Calculated properties

ZrGe7O16 [Immm]
functional: DFT-HSE06
calculated band gap: 3.82 eV

TaLiTeO6 [P-31c]
functional: DFT-r2SCAN
shear modulus: 26 GPa
Young's modulus: 69 GPa